HSE06 on r²SCAN geometries gives 3C-SiC (F-43m) containing 3.0×10²¹ cm⁻³ of substitutional S_Si (6.25% of the Si sublattice) (without spin-orbit coupling, r2SCAN cell size and shape kept as before doping, periodically spaced neutral dopants, local point group 3m) (remark: not checked against measurements; another form is close in energy, and other methods may prefer it; the conduction band edge is ill-defined) a shift on doping of the fourth-lowest level into which the conduction band edge splits of 2.126 eV and a spectral weight of the fourth-lowest level into which the conduction band edge splits of 8 %.
LAK on r²SCAN geometries predicts that 4H-SiC (P63mc) with O on 6.25% of the C sites (3.0×10²¹ cm⁻³) (periodic array of neutral dopants, site beside 4 Si (hexagonal), at the undoped r2SCAN lattice, site symmetry m, no spin-orbit coupling) (remark: not checked against measurements; the structure may be peculiar to so small a cell; another form is close in energy, and other methods may prefer it; the conduction band edge is ill-defined) has a shift on doping of the fourth-lowest level into which the conduction band edge splits of 0.485 eV, a spectral weight of the fourth-lowest level into which the conduction band edge splits of 10 %, a shift on doping of the fifth-lowest level into which the conduction band edge splits of 0.581 eV and a spectral weight of the fifth-lowest level into which the conduction band edge splits of 10 %.
r2SCAN gives hexagonal SiC (4H, P6₃mc) with 3.0×10²¹ S atoms/cm³ occupying 6.25% of the C positions (neutral dopant in a periodic supercell, hexagonal site with 4 Si neighbors, undoped r2SCAN lattice parameters, 3m site symmetry, without SOC) (remark: not checked against measurements; the structure may be peculiar to so small a cell; another form is close in energy, and other methods may prefer it; the conduction band edge is ill-defined) a shift on doping of the fourth-lowest level into which the conduction band edge splits of 0.320 eV and a spectral weight of the fourth-lowest level into which the conduction band edge splits of 24 %.